## rutile SnO2, Ti substituting for Sn, charge +1, spin 1/2, about C2v symmetry, nucleus: Sn with 6 O at 2.06 to 2.09 Å, 3.73 Å from the atom with the most spin, mean of 2 alike
DD-PBE0 on HSE06 geometries results
remark: the isotropic part lacks core polarization
isotropic ¹¹⁹Sn hyperfine coupling constant A_iso: 15.4 MHz
anisotropic ¹¹⁹Sn hyperfine coupling constant b (A∥ = a + 2b): -0.42 MHz

## amorphous In-Zn-O with In:Zn = 1:3, Zn atom (bonded to 3 O; to 4 O without the defect; 2.98 Å from the defect) at interstitial H (charge -1; as a hydroxyl; nearest metals In at 2.3 Å, Zn at 2.4 Å, Zn at 2.6 Å, In at 2.7 Å and Zn at 2.7 Å)
HSE06 on r2SCAN geometries results
remark: such values missed their lab check; a learned potential made the glass; it may ionize in a larger cell; metals trap two of the electrons, and in HSE06 such forms are almost never as stable as charge +1
C_Q(⁶⁷Zn): 20.6 MHz

## B1 MgO, Li substituting for Mg, chemical potentials referenced to the elemental phases
HSE06 hybrid DFT results
remark: not checked against measurements
defect formation energy E^f for a mid-gap Fermi level: 1.47 eV
equilibrium charge state for a mid-gap Fermi level: -1 e
E_form at the VBM (q = 0): 4.36 eV
E_form at the VBM (q = -1): 4.74 eV

## CH3CH(CH3)NCHCHNC(CH2)CH3* → CH3CH(CH3)NCHCNC(CH2)CH3* + H* step on the Ni-terminated δ-Ni2Si(100) slab (axes b < a < c)
rev-vdW-DF2 results
remark: this method missed its lab check
forward barrier E_a,fwd, referenced to the adsorbed reactant: 0.87 eV
transition-state energy referenced to the vapor-phase reactant: -2.20 eV

## Al(110) surface carrying 6.7 adsorbed chlorine atoms per nm², with no termination before adsorption, cell area 0.90 nm²
r2SCAN+rVV10 results
Bader charge state (average net charge) of newly added Cl attached to 2 Al: -0.88 e
average Cl–Al distance for added Cl with 2 bonded Al neighbours: 2.354 angstrom

## W(110), with half a layer of O in threefold hollows (2×1), H2 adsorbed, 1.13 nm² cell
transition-state theory on optB88-vdW//r2SCAN+rVV10 results
remark: not checked against measurements
log10 of the molecular desorption rate constant in s⁻¹ at 150 °C: 11.6
log10 of the molecular desorption rate constant in s⁻¹ at 250 °C: 11.6
log10 of the molecular desorption rate constant in s⁻¹ at 350 °C: 11.6
log10 of the molecular desorption rate constant in s⁻¹ at 450 °C: 11.5

## a-SiO2 (4.1 OH/nm²), reaction [C4H9O3P]H* + RuO4 → [C4H9O3P]ORuO2(OH)* at a full inhibitor layer of butylphosphonic acid (bound by BuPO3H2 + OH* → PC4H10O3* + H2O; 3.4 per nm²), supercell area of 1.45 nm²
r2SCAN+rVV10 results
remark: one patch of a glass that a learned potential made; the slab has a lower form
Bader net atomic charge of the reacting C at the saddle point: -0.07 e
Bader net atomic charge of the reacting H at the saddle point: 0.40 e

## gaseous Si(SiH3), name: (silyl)silicon
r2SCAN-D4//ωB97X-D3(BJ) results
IP_ad: 7.88 eV

## OH adsorbed on Rh(111) precovered with 9.9 CO per nm², 1.01 nm² cell
optB88-vdW//rev-vdW-DF2 results
remark: the same calculation in rev-vdW-DF2 missed its lab check on clean surfaces
energy of formation from H2O(g) and H2(g): 0.22 eV
adsorption energy penalty vs. the clean surface (positive = weaker binding): 0.26 eV

## free-standing 2H-WS2 monolayer with an adsorbed Hf atom
r2SCAN+rVV10 results
remark: the same atoms are lower as another defect; not checked against measurements
E_form of the neutral defect relative to bulk hcp Hf: 4.50 eV

## gas-phase dissociative electron attachment e⁻ + MoO2(NMe2) → MoO(NMe2) + O⁻
B2GP-PLYP-D3(BJ)//ωB97X-D3(BJ) results
remark: not checked against measurements
thermodynamic energy threshold E_thr at 0 K: 5.51 eV

## NiAl [Pm-3m], (6 -1 1) facet, unreconstructed, vicinal to Al-ended (100), third lowest-energy edge termination in PBEsol at midway chemical potentials, whose least coordinated atom is Al with 4 neighbours, with 1 more Al atom per period than the crystal and its terraces would have
r2SCAN+rVV10 on rescaled PBEsol geometries results
remark: not checked against measurements; run without spin, though a magnetic state lies lower
surface energy per unit area (chemical potentials midway between the pure elements' limits): 2.72 J/m²

## vacuum-separated ZrO2 (100) slab containing 6 cation planes and constructed from the non-centrosymmetric orthorhombic structure (space group Pca2_1), c as the polar axis, biaxial strain of +3%, no adsorbates
r2SCAN+rVV10 results
remark: not checked against measurements; it may have no barrier to the lower form; only metastable; the k-mesh can miss a band edge
bulk-referenced EA on the higher-vacuum-level side of the slab: 3.38 eV
electron affinity measured from the bulk E_C to the lower of the two surface vacuum levels: 3.23 eV

## Si2N2O [Cmc21], Al on Si's site next to a vacancy of O, charge -1, atom: Si with 3 N at 1.78 to 1.79 Å, 1.4 Å from the defect
r2SCAN ΔSCF results
remark: such values missed their lab check; the frozen core may make Si's shifts 10 to 20% too large
Si 2p core-level binding energy shift from the defect-free crystal: -1.65 eV
initial-state term of ΔE_B(Si 2p) (defective minus perfect crystal): -1.16 eV
final-state relaxation contribution to the Si 2p BE shift from the perfect-lattice value: -0.49 eV

## CHC(O)CHCCHC adsorbed on Ru(0001)
rev-vdW-DF2 results
remark: this method missed its lab check
energy of formation from CH4(g), H2O(g) and H2(g): 6.02 eV

## 4H-SiC, Ca substituting for Si, Si(k) site, total magnetization 1 μ_B (q = -1) and 0 μ_B (q = -2)
DD-r2SCAN results
remark: such values missed their lab check
vertical emission energy for radiative capture of an electron by the defect in charge state -1: 1.28 eV
vertical electron photoionization energy of the defect in charge state -2: 2.19 eV
E_em for hole capture at q = -2 (vertical, if radiative): 1.31 eV
vertical photoionization energy for hole emission from charge state -1: 2.23 eV

## InAs (F-43m) with Se on 3.7% of the As sites (6.6×10²⁰ cm⁻³), periodic array of neutral dopants, at the undoped r2SCAN+rVV10 lattice, no spin-orbit coupling
HSE06 on r2SCAN geometries results
remark: this method missed its lab check; the sampled k-points may miss some valleys
blue shift of the absorption edge of the undoped host at the same electron concentration in jellium: 1.487 eV
Drude effective mass of the pure host with as many conduction electrons on a homogeneous positive background: 0.231 m_0
unscreened plasma energy ħω_p of the undoped host at the same electron density in jellium: 1.98 eV

## vacuum-separated HfO2 (111) slab containing 5 cation planes and constructed from the non-centrosymmetric orthorhombic structure (space group Pca2_1), bulk polarization along c, 1×2 supercell, OH⁻ on the positive termination and H⁺ on the negative one, each at a coverage of 3 per 90 Å² cell
r2SCAN+rVV10 results
remark: not checked against measurements
⟨d_M–O⟩ for μ_2-O at the negative polar surface: 2.00 angstrom
mean Bader charge on O atoms coordinated to 2 cations on the negatively poled surface: -1.28 e
⟨d_M–O⟩ for μ_3-O at the negative polar surface: 2.15 angstrom
mean Bader charge on O atoms coordinated to 3 cations on the negatively poled surface: -1.34 e
⟨d_M–O⟩ for μ_4-O at the negative polar surface: 2.17 angstrom
mean Bader charge on O atoms coordinated to 4 cations on the negatively poled surface: -1.33 e

## Si3N4(0001) (β phase, NH2: 6.0 nm⁻², NH: 6.0 nm⁻²), C atom (bonded to 3 H and Al) of intact adsorbed AlMeCl2, surface coverage 0.67 nm⁻²
PBEsol ΔSCF on r2SCAN+rVV10 geometries results
remark: not checked against measurements
core-level C 1s binding-energy shift (relative to C bonded to 3 H and Al in gaseous AlMeCl2): -2.97 eV

## gas-phase dissociative ionization e⁻ + SeH(OEt) → SeH + OEt⁺ (rearranged) + 2 e⁻
PBE0-D3(BJ)//ωB97X-D3(BJ) results
remark: not checked against measurements
thermodynamic energy threshold E_thr at 0 K: 8.42 eV

## pristine (110) facet of Mo, ordered monolayer of the phosphonic acid C6H7O3P (R-PO(OH)2 → RPO3H* + ½ H2, R = phenyl), 3.58 molecules/nm², 1 per cell
rev-vdW-DF2 results
remark: not checked against measurements
reaction energy per molecule relative to the uncoated surface and gas-phase molecules (negative = favorable): -3.02 eV
ΔE_rxn per unit area (vs uncoated surface + gas, negative if exothermic): -10.8 eV/nm²
bare-surface work function Φ_0: 4.83 eV

## elementary step CO* → C* + O* on CoSi(100) (Co/Si-terminated)
harmonic transition-state theory on rev-vdW-DF2 results
remark: this method missed its lab check on barriers; the surface itself rearranges
base-10 logarithm of the per-site reverse rate constant in s⁻¹ at 300 °C and unit coverages: 2.1

## He–Ba pair (neutral atoms, isolated), lowest-energy state found, with respect to the isolated atoms
scalar-relativistic CCSD(T) results
remark: not checked against measurements
E_int at R = 3.75 Å: 0.067 eV
E_int at R = 4 Å: 0.043 eV

## amorphous In-Ga-Zn oxide (In:Ga:Zn = 1:2:1), Ga atom (bonded to 4 O; 3.91 Å from the defect) at interstitial H (charge +1; as a hydroxyl; nearest metals Ga at 2.5 Å, In at 2.7 Å, Zn at 2.7 Å, In at 2.9 Å and Ga at 2.9 Å)
r2SCAN meta-GGA results
remark: such values missed their lab check; a learned potential made the glass; the sign means little, as η is near 1
C_Q(⁷¹Ga): -13.1 MHz
electric field gradient asymmetry parameter: 0.95